First-principles data

HSE06-D3(BJ)//r2SCAN+rVV10 run on a-Si3N4 surface bearing 4.3 NH2 groups and 4.3 NH groups per nm², reaction [C5H7O2]* + HfCl4 → Cl* + [C5H7O2]HfCl3 at a full inhibitor layer of acetylacetone (enol) (bound by Hacac + NH2* → C5H7O2* + NH3; 3.4 per nm²), slab cell with a surface area of 1.16 nm² (remark: not checked against measurements; its edge-sharing tetrahedra may be unusually reactive; one patch of a glass that a learned potential made; the slab has a lower form) finished: TS energy relative to separated reactants = 1.83 eV, activation barrier from the adsorbed state = 3.31 eV, reaction energy with the products still adsorbed, referenced to the separated reactants = -1.84 eV, ΔE, separated reactants → separated products = -0.50 eV
r2SCAN+rVV10 run on a-SiO2 slab with 4.1 surface OH per nm², reaction [C4H9O3P]H* + Ru(EtCp)(dmpd) → [C4H9O3P]Ru(EtCp)* + Hdmpd (Ru(EtCp)(dmpd) = (2,4-dimethylpentadienyl)(ethylcyclopentadienyl)ruthenium) at a full inhibitor layer of butylphosphonic acid (bound by BuPO3H2 + OH* → PC4H10O3* + H2O; 3.4 per nm²), slab cell with a surface area of 1.45 nm² (remark: not checked against measurements; a higher saddle may lie on the way; an unconfirmed saddle; one patch of a glass that a learned potential made; the slab has a lower form) finished: TS energy relative to separated reactants = 0.78 eV, activation barrier from the adsorbed state = 1.67 eV
optB88-vdW//r2SCAN+rVV10 run on bare W(110), reaction HfCp(NMe2)3 → C11H22HfN3* + H* (by C-H scission; HfCp(NMe2)3 = (cyclopentadienyl)tris(dimethylamido)hafnium) at a full inhibitor layer of ethanol (bound by EtOH → C2H5O* + ½ H2; 6.7 per nm²), less one molecule per cell,, 1.48 nm² cell (remark: not checked against measurements; the inhibitors move aside, over an unknown barrier; the reference layer relaxed to a lower form) finished: TS energy relative to separated reactants = 1.52 eV, E_TS(inhibited) − E_TS(uninhibited), each at its best site = 4.04 eV
r2SCAN+rVV10 run on bare (0001) face of cobalt, reaction [C6H5N]H* + Ru(EtCp)2 → [C6H5N]Ru(EtCp)* + EtCpH (Ru(EtCp)2 = bis(ethylcyclopentadienyl)ruthenium) at a full inhibitor layer of aniline (bound by aniline → C6H6N* + ½ H2; 2.0 per nm²), less one molecule per cell,, slab cell with a surface area of 1.47 nm² (remark: not checked against measurements) finished: TS energy relative to separated reactants = 1.34 eV, activation barrier from the adsorbed state = 2.58 eV, reaction energy with the products still adsorbed, referenced to the separated reactants = 0.79 eV, ΔE, separated reactants → separated products = -0.67 eV
r2SCAN+rVV10 run on bare (0001) face of ruthenium, reaction Ru(chd)(CO)3 → Ru(chd)(CO)3* (between the inhibitors; Ru(chd)(CO)3 = tricarbonyl(1,3-cyclohexadiene)ruthenium) at a full inhibitor layer of bis(dimethylamino)dimethylsilane (bound by SiMe2(NMe2)2 → SiC6H17N2* + ½ H2; 1.9 per nm²), slab cell with a surface area of 1.57 nm² (remark: not checked against measurements; the inhibitors move aside, over an unknown barrier; the top may be a constrained point on the way into the layer) finished: TS energy relative to separated reactants = 0.35 eV, activation barrier from the adsorbed state = 0.95 eV
rev-vdW-DF2//r2SCAN+rVV10 run on clean (100)-oriented TiN surface, reaction [C4H9S]* + RuCp2 → C5H5* + [C4H9S]Ru(C5H5) (RuCp2 = bis(cyclopentadienyl)ruthenium) at a full inhibitor layer of butanethiol (bound by BuSH → C4H9S* + ½ H2; 5.6 per nm²), slab cell with a surface area of 1.78 nm² (remark: not checked against measurements; from a constrained structure, not a true saddle; the reference layer relaxed to a lower form) finished: TS energy relative to separated reactants = 6.81 eV, activation barrier from the adsorbed state = 7.20 eV
r2SCAN+rVV10 run on bare (111) face of copper, reaction C4H9S* + NH3 → BuSH + NH2* at a full inhibitor layer of butanethiol (bound by BuSH → C4H9S* + ½ H2; 6.1 per nm²), slab cell with a surface area of 1.48 nm² (remark: this method missed its lab check on layers' densities and losses; a higher saddle may lie on the way) finished: TS energy relative to separated reactants = 1.56 eV
HSE06-D3(BJ)//r2SCAN+rVV10 run on a-Al2O3 slab with 7.2 surface OH per nm², reaction [C2H3O2]* + Mo(PhEt)2 → [C2H3O2]Mo(PhEt)* + PhEt (Mo(PhEt)2 = bis(ethylbenzene)molybdenum) at a full inhibitor layer of acetic acid (bound by AcOH + OH* → C2H3O2* + H2O; 5.4 per nm²), slab cell with a surface area of 1.11 nm² (remark: not checked against measurements; an unconfirmed saddle; one patch of a glass that a learned potential made; the reference layer relaxed to a lower form; the slab has a lower form) finished: TS energy relative to separated reactants = 0.78 eV, activation barrier from the adsorbed state = 1.57 eV
rev-vdW-DF2 on r2SCAN+rVV10 geometries run on amorphous Zr2Al2O7, reaction Al-O + H2O → Al-OH + H-O of one molecule with one Al-O bond, mean over 3 typical bonds (remark: barely checked against measurements; a learned potential made the glass; probably about 0.2 eV too low, to judge by coupled cluster on molecules; the search is unsure in glasses with a metal; many such bonds gave no path; at some sites the attacked bond doesn't fully break; at some sites a higher saddle may lie on the way) finished: transition-state energy relative to the gas-phase molecule and pristine glass = 1.49 eV
optB88-vdW//r2SCAN+rVV10 run on bare (110) face of molybdenum, reaction Mo(CO)6 → Mo(CO)5* + CO* at a full inhibitor layer of butanoic acid (bound by nPrCOOH → C4H7O* + O* + ½ H2; 3.9 per nm²), slab cell with a surface area of 1.54 nm² (remark: not checked against measurements; an unconfirmed saddle; the inhibitors move aside, over an unknown barrier) finished: TS energy relative to separated reactants = 1.31 eV, activation barrier from the adsorbed state = 1.93 eV, E_TS(inhibited) − E_TS(uninhibited), each at its best site = 5.62 eV
HSE06-D3(BJ)//r2SCAN+rVV10 run on amorphous HfO2 with 6.7 OH per nm², reaction [C6H5S]* + HfCp(NMe2)3 → NMe2* + [C6H5S]Hf(C5H5)(NMe2)2 (HfCp(NMe2)3 = (cyclopentadienyl)tris(dimethylamido)hafnium) at a full inhibitor layer of benzenethiol (bound by PhSH + OH* → C6H5S* + H2O; 4.2 per nm²), less one molecule per cell,, 1.19 nm² cell (remark: not checked against measurements; from a constrained structure, not a true saddle; one patch of a glass that a learned potential made) finished: TS energy relative to separated reactants = 0.71 eV, activation barrier from the adsorbed state = 1.67 eV
r2SCAN+rVV10 run on a-SiCN:H (39 at.% H, Si36N22C28H54), reaction Si-C + CH3OH → Si-OCH3 + H-C of one molecule with one Si-C bond, scission of a representative 1.9 Å bond, with 1 N and 3 C around the attacked silicon and 1 H and 3 Si around the leaving carbon, whose other bonds lie 104°, 110° and 121° from it (remark: barely checked against measurements; the glass is a bond-switching model; probably about 0.2 eV too low, to judge by coupled cluster on molecules) finished: transition-state energy relative to the gas-phase molecule and pristine glass = 2.62 eV, energy barrier relative to the most stable pre-reaction complex at the bond = 3.16 eV